Simulation summary

MnCu2Ga (space group Fm-3m), I4/mmm starting geometry by LDA+SOC => net magnetization 0.86 μ_B/atom